SnAu₃Y₄ in Pmm2 | r²SCAN (remark: metallic, and in good metals electrons carry most of the heat) | bulk modulus divided by modulus of rigidity 3.34 | longitudinal sound velocity vL 3.57 km s⁻¹ | transverse elastic wave velocity vt 1.65 km s⁻¹ | Debye velocity 1.86 km s⁻¹ | characteristic Debye temperature Θ 190 K | κph,min 0.45 W/(m K)
CrPt₃Te₈ in C2/m | r²SCAN+rVV10 (remark: metallic, and in good metals electrons carry most of the heat) | bulk modulus divided by modulus of rigidity 1.67 | longitudinal sound velocity vL 3.07 km s⁻¹ | transverse elastic wave velocity vt 1.77 km s⁻¹ | Debye velocity 1.97 km s⁻¹ | characteristic Debye temperature Θ 199 K | κph,min 0.42 W/(m K)
Cu₉PdNi₂ in P4/mmm | r²SCAN (remark: metallic, and in good metals electrons carry most of the heat) | bulk modulus divided by modulus of rigidity 3.16 | longitudinal sound velocity vL 5.12 km s⁻¹ | transverse elastic wave velocity vt 2.41 km s⁻¹ | Debye velocity 2.72 km s⁻¹ | characteristic Debye temperature Θ 358 K | κph,min 1.1 W/(m K)
GaZnTi₄N₂ in P6̄m2 | r²SCAN (remark: metallic, and in good metals electrons carry most of the heat) | bulk modulus divided by modulus of rigidity 1.44 | longitudinal sound velocity vL 7.42 km s⁻¹ | transverse elastic wave velocity vt 4.45 km s⁻¹ | Debye velocity 4.93 km s⁻¹ | characteristic Debye temperature Θ 625 K | κph,min 1.6 W/(m K)